First-principles data

Within LAK on r2SCAN geometries, an O atom (bonded to 3 In and 1 Zn; 3.25 Å from the defect) at interstitial H (charge -1; as H on metal; nearest metals Zn at 1.7 Å, In at 2.2 Å, In at 2.4 Å, Zn at 3.1 Å and In at 3.1 Å) in amorphous In-Zn oxide (In:Zn = 5:1) (remark: such values missed their lab check; a learned potential made the glass; usually not the lowest form at this charge; includes a lasting rearrangement of the glass) is found to have a quadrupole coupling C_Q of ¹⁷O of -1.09 MHz. Within binary-encounter-Bethe (BEB) theory on G0W0 levels//ωB97X-D3(BJ), gaseous ZrCl2Br (name: bromodichlorozirconium) (remark: not checked against measurements) is found to have a peak total electron-impact ionization cross section of 15.6 Å² and an electron energy at the peak of the ionization cross section of 66 eV. An H atom (of a hydroxyl; nearest O at 0.979 and 2.06 Å; its O has Zn at 1.94 Å (which has 4 O), Zn at 2.03 Å (4 O), In at 2.49 Å (4 O)) at interstitial H (charge -1; as a hydroxyl; nearest metals Zn at 2.3 Å, Zn at 2.4 Å, In at 3.0 Å, Ga at 3.0 Å and In at 3.0 Å) in a-InGaZnO₄ (cooling rate 270 K/ps) was studied in LAK on r2SCAN geometries (remark: such values missed their lab check, which had only other elements; a learned potential made the glass; metals trap two of the electrons, and in HSE06 such forms are almost never as stable as charge +1), where its quadrupole coupling C_Q of ²H equals 0.256 MHz and its field-gradient asymmetry η equals 0.02. hexafluorobutadiene adsorbed on bare monoclinic HfO2(001) (coverage 0.95 × 10¹⁴ cm⁻², molecular state) was studied in r2SCAN+rVV10 (remark: the surface is metastable, as it has a lower form; at best metastable, as a reacted form is lower in r2SCAN+rVV10; a bond of the surface opens), where its deformation energy of the surface equals 1.78 eV, its deformation energy of the adsorbate equals 4.10 eV, its interaction energy of the deformed adsorbate and surface equals -8.33 eV and its nonlocal dispersion term of the adsorption energy equals -0.53 eV. Vacancy-mediated palladium diffusion in RuSi [#221] (Si-substitutional, in a pair with V_Si, rich limits at Δμ_i = 0 or zero vacancy formation energy, whichever is reached first, without other compounds) was studied in optB86b-vdW on r2SCAN geometries (remark: the same calculation in r2SCAN missed its lab check; may not be converged with the cell's size; diffusion in real samples may be far faster), where its activation energy of diffusion with equilibrium vacancies (Ru-rich) equals 2.98 eV and its activation energy of diffusion with equilibrium vacancies (Si-rich) equals 3.58 eV. Within r²SCAN, an O atom (of a hydroxyl; neighbours Zn at 2.05 Å (which has 3 O), Zn at 2.08 Å (5 O), Zn at 2.16 Å (5 O); H at 0.968 Å; 0.97 Å from the defect) at interstitial H (charge -1; as a hydroxyl; nearest metals Zn at 2.2 Å, Zn at 2.4 Å, Zn at 2.4 Å, Zn at 2.4 Å and Zn at 2.7 Å) in amorphous Ga-Zn-O with Ga:Zn = 1:2 (remark: not checked against measurements; a learned potential made the glass; metals trap two of the electrons, and in HSE06 such forms are almost never as stable as charge +1; includes a lasting rearrangement of the glass; without the cell's charged background, about 0.2 eV higher per unit of positive charge; with the core hole its sign may differ) is found to have an initial-state O 1s binding-energy shift (relative to its element's mean in the defect-free film) of 0.67 eV and an initial-state O 1s binding-energy shift (relative to the same atom without the defect) of 0.78 eV. a lone Mn ad-atom on V(110) was studied in transition-state theory on PBEsol (remark: the same calculation in r2SCAN+rVV10 missed its lab check on barriers; functionals disagree on its spin), where its rate per path of hopping in the easiest direction (25 °C) equals 9.6e+08 s⁻¹, its rate per path of hopping in the easiest direction (100 °C) equals 4.6e+09 s⁻¹, its rate per path of hopping in the easiest direction (250 °C) equals 2.8e+10 s⁻¹ and its rate per path of hopping in the easiest direction (400 °C) equals 7.5e+10 s⁻¹. The reaction O-Zr(NMe2)2(OH)* + H2O → O-Zr(NMe2)(OH)2* + HNMe2 (co-reactant's ligand exchange; following O-H* + Zr(NMe2)4 → O-Zr(NMe2)3* + HNMe2 and then O-Zr(NMe2)3* + H2O → O-Zr(NMe2)2(OH)* + HNMe2; the grafted Zr is bonded to one O and one OH of the surface) on α-cristobalite SiO2(101) with 4.9 single silanols per nm² (1.63 nm² cell) was studied in r2SCAN+rVV10, where its zero-point correction to the activation barrier (from the adsorbed state) equals -0.10 eV, its zero-point correction to the transition-state energy (relative to the separated reactants) equals 0.00 eV, its zero-point correction to the adsorption energy before reaction equals 0.10 eV and its zero-point correction to the reaction energy (from the separated reactants to the separated products) equals 0.05 eV. Within RPBE on r2SCAN geometries, dissolved V in TaC [Fm-3m] (rich limits set by the pure elements or spontaneous vacancies, ignoring other compounds) (remark: not checked against measurements) is found to have an equilibrium activation energy of diffusion as an interstitial, from its most stable site (Ta-rich) of 8.91 eV and an equilibrium activation energy of diffusion as an interstitial, from its most stable site (C-rich) of 9.32 eV. Within PBE0-D3(BJ)/SMD//B3LYP-D4, the cleavage of the Si–Ge bond by HF in water for the SiH₂(GeH₃)-GeH₃ cluster model of SiGe (extra explicit waters: 2, etchant: 1 M, mechanism: associative) (remark: this method missed its lab check; the change with temperature is unreliable; ωB97M-V's barriers for Ge and SiGe are far above those from measured etch rates) is found to have a log10 of the Eyring rate per bond in s⁻¹ (80 °C, 1 mol/L of etchant) of -4.4. Within B3LYP-D4/C-PCM with no outer waters, [TaO(C₂O₄)(OH)₃]²⁻(aq) (distorted octahedral, singlet, ligand bound by 2 carboxyl O; ligand, in any protonation state: oxalate) is found to have a highest harmonic wavenumber of 3821 cm-1. Within PBEsol on r2SCAN geometries, Pt on Ru's site in amorphous Ru37Ta37N26 (mean over sites) (remark: not checked against measurements; a learned potential made the glass; only 2 sites gave a value) is found to have a substitution energy (against bulk Pt and bulk Ru) of -0.41 eV.